First-principles data

crystal; functional; remark; migration barrier of the pair of substitutional Hf and a vacancy on Rh sites (along [1-10]) [eV]; migration barrier of the pair of substitutional Hf and a vacancy on Rh sites (along [33-2]) [eV]
Hf transport along the Σ11 (113)/[1-10] symmetric tilt grain boundary in face-centred cubic Rh; GGA-PBEsol; the same calculation in r2SCAN missed its lab check; 1.58; 2.45